Calculated properties

O$_{4}$S$_{3}$Sc$_{4}$ in No. 38 was studied in r2SCAN+rVV10, where its electron effective mass m* equals 0.40 m₀.
Within r2SCAN, without spin-orbit coupling, over all directions, olivine GeMg$_{2}$O$_{4}$ is found to have an electron effective mass m* of 0.40 m₀.
Al$_{2}$Mg$_{3}$N$_{4}$ in No. 15 was studied in HSE06 with spin-orbit coupling where it matters, over all directions, where its electron effective mass m* equals 0.30 m₀.
BiInO3 in Pna21 was studied in HSE06 with spin-orbit coupling where it matters, over all directions, where its electron effective mass m* equals 1.93 m₀.